DFT results

| Compound | System | Method | Remark | Result |
|---|---|---|---|---|
| CH2CCC on the Co/Si-terminated (100) surface of CoSi | - | rev-vdW-DF2 | this method missed its lab check | formation energy (against CH4(g) and H2(g)) 5.68 eV |
| N vacancy near the interface of a Si3N4 layer on the polar faces of GaN | Si3N4/GaN interface #1 (Ga-polar, (0001)), 3.7 Å on the amorphous Si3N4 side, bonded to 3 Si, EF at the valence-band top of GaN, N2 molecules as reference | HISS | one site in one model; the defect moves or rebonds away from this site; includes a wider rearrangement of the stack; not checked against measurements | formation energy (charge -1) 3.66 eV |
| O adsorbed on the Ir(111) surface with 1.9 preadsorbed EtCp ligands per nm² | 1.61 nm² surface supercell | r2SCAN+rVV10//rev-vdW-DF2 | the same calculation in rev-vdW-DF2 missed its lab check on clean surfaces | formation energy (against H2O(g) and H2(g)) 0.39 eV |
| CH3N(C)CH2 adsorbed on the Ni(111) surface | - | optB88-vdW//rev-vdW-DF2 | the same calculation in rev-vdW-DF2 missed its lab check | formation energy (against CH4(g), NH3(g) and H2(g)) 3.34 eV |
| [Ru(cyclo-C(CHCH3)CHCHCHCHCH)(CH2CHCHCH2)] adsorbed on the (0001) surface of ruthenium | - | optB88-vdW//rev-vdW-DF2 | the same calculation in rev-vdW-DF2 missed its lab check | formation energy (against Ru(s), CH4(g) and H2(g)) 9.26 eV |
| CH2 on CH3-covered, Al-terminated RuAl(100) (CH3 coverage 7.4 nm⁻²) | 1.07 nm² surface supercell | RPBE//rev-vdW-DF2 | the same calculation in rev-vdW-DF2 missed its lab check on clean surfaces | formation energy (against CH4(g) and H2(g)) 2.51 eV; change in adsorption energy from the clean surface (positive if weaker) 1.17 eV |
| Mo(OH) adsorbed on the (110) facet of tetragonal-phase MoSi2 terminated by molybdenum and silicon | - | optB88-vdW//rev-vdW-DF2 | the same calculation in rev-vdW-DF2 missed its lab check | formation energy (against Mo(s), H2O(g) and H2(g)) 0.26 eV |
| SiCl2I adsorbed on the Si-terminated Mo3Si(110) surface | - | rev-vdW-DF2 | this method missed its lab check | formation energy (against HCl(g), SiH4(g), HI(g) and H2(g)) -4.01 eV |
| CH3C(C)CH3 adsorbed on the Al-terminated Al3Ti(110) surface | - | RPBE//rev-vdW-DF2 | the same calculation in rev-vdW-DF2 missed its lab check | formation energy (against CH4(g) and H2(g)) 4.64 eV |
| near-interfacial nitrogen vacancy in the Si4O5N2/Si(001) system | a-Si4O5N2, 1.7 Å from interface 1, 3-Si-bonded site, EF at Si VBM, chemical potential from the N2 molecule | r²SCAN | one site in one model; a lower state of another sort isn't counted; not checked against measurements | formation energy (charge 0) 4.91 eV |
| CH2/HfSi(210) (Si termination, lattice parameters b < c < a) | - | optB88-vdW//rev-vdW-DF2 | the same calculation in rev-vdW-DF2 missed its lab check | formation energy (against CH4(g) and H2(g)) 0.58 eV |
| molecular N2 interstitial defect in amorphous InZnO (In/Zn = 5/1) | void-adjacent site where it sits as molecular N2 in charge state 0, one N bonded to In at 2.53 Å and the other to no metal, EF at the CBM, relative to N2 gas | HSE06 (relaxed in HSE06) | a learned potential made the glass; not checked against measurements; without dispersion; one site in one model | formation energy (charge 0) 1.24 eV |